Calculated properties

Formula & Space group & Method & Volume [Å³/atom] \\
\hline
NpMn$_2$Si$_2$ & P4/mmm & DFT (LDA) & 14.4 \\